GeSi5N8 in Pm, C substituting for N (site 7 of 8), 6.25% C
functional: DFT (PBEsol)
lattice parameter a: 7.710 Å
b-axis length: 2.957 Å
length of lattice vector c: 7.697 Å
average nearest-neighbor distance at the 3-coordinate dopant site: 1.821 Å
relative variation of the volume per atom: 1.290 %

ordered Hf<sub>0.5</sub>Ti<sub>0.5</sub>SeTe in P2/m, Bi substituting for Se (BiSe), 1 of 8 replaced
functional: PBE+D3(BJ)
lattice parameter a: 6.395 Å
b-axis length: 3.687 Å
length of lattice vector c: 6.365 Å
average nearest-neighbor distance at the 3-coordinate dopant site: 2.995 Å
relative variation of the volume per atom: 0.813 %

NiAg<sub>2</sub> in Fmmm
functional: DFT (PBEsol)
lattice parameter a: 3.916 Å
b-axis length: 3.917 Å
length of lattice vector c: 11.34 Å
mass density: 10.48 g/cm^3
⟨d<sub>NN</sub>⟩: 2.643 Å
avg. distance from Ag to its 12 NNs: 2.766 Å

HfTa<sub>4</sub>C<sub>5</sub> in C2/m, B substituting for C (BC) (next to 6 Ta), 1 of 15 replaced
functional: DFT (PBEsol)
lattice parameter a: 10.50 Å
b-axis length: 3.164 Å
length of lattice vector c: 7.758 Å
average nearest-neighbor distance at the 6-coordinate dopant site: 2.249 Å
relative variation of the volume per atom: 0.544 %

Sc6CdIn in P-6m2, W substituting for Sc (site 2 of 2), 1 in 18
functional: DFT (PBEsol)
lattice parameter a: 6.317 Å
length of lattice vector c: 5.071 Å
average nearest-neighbor distance at the 12-coordinate dopant site: 3.054 Å
relative variation of the volume per atom: -2.098 %

β-BiI, Br substituting for I (BrI) (site 1 of 2), 1 of 12 replaced
functional: PBE+D3(BJ)
lattice parameter a: 14.56 Å
b-axis length: 4.342 Å
length of lattice vector c: 10.55 Å
average nearest-neighbor distance at the 2-coordinate dopant site: 2.943 Å
relative variation of the volume per atom: -0.739 %

Sn in P6<sub>3</sub>/mmc
functional: DFT (PBE)
lattice parameter a: 4.698 Å
length of lattice vector c: 15.37 Å
mass density: 5.368 g/cm^3
⟨d<sub>NN</sub>⟩: 2.874 Å
minimum pair distance r<sub>min</sub> (H atoms omitted): 2.871 Å
experimental value: Sn (body-centred tetragonal, I41/amd): density 7.28 g/cm³

zincblende CdS
functional: DFT (r2SCAN)
lattice parameter a: 5.883 Å
mass density: 4.712 g/cm^3
⟨d<sub>NN</sub>⟩: 2.548 Å
avg. distance from S to its 4 NNs: 2.548 Å
experimental value: a = 5.818 Å (β (cubic)), density 4.82 g/cm³ (cubic)

Co<sub>3</sub>V<sub>2</sub>Si<sub>4</sub> in P-3m1, Pd substituting for Co (Pd<sub>Co</sub>) (next to 4 Si and 4 V), doped with 16.7% palladium
functional: DFT (PBEsol)
lattice parameter a: 3.784 Å
length of lattice vector c: 9.704 Å
average nearest-neighbor distance at the 8-coordinate dopant site: 2.472 Å
relative variation of the volume per atom: 3.300 %

MoWS4 in P-6m2, under -1% of biaxial strain in the (0001) plane
functional: rev-vdW-DF2
lattice parameter a: 3.119 Å
length of lattice vector c: 12.45 Å

ordered In<sub>0.5</sub>Ga<sub>0.5</sub>S<sub>0.5</sub>Se<sub>0.5</sub> in P-6m2, P substituting for S (PS), 1 of 8 replaced
functional: PBE+D3(BJ)
lattice parameter a: 3.818 Å
length of lattice vector c: 15.97 Å
average nearest-neighbor distance at the 3-coordinate dopant site: 2.362 Å
relative variation of the volume per atom: -0.917 %

HfZr2SnS8 in Cm
functional: r2SCAN+D3(BJ)
lattice parameter a: 13.33 Å
b-axis length: 3.650 Å
length of lattice vector c: 12.71 Å
mass density: 4.476 g/cm^3
⟨d<sub>NN</sub>⟩: 2.542 Å
∠(a, c) of the conventional cell: 118.0 degrees